Simulation summary

Q: What does SCAN give for Pd2AuTl in P42/mmc?
A: The DOS near E$_{F}$ (about ±0.4 eV) is 0.363 states/eV per atom.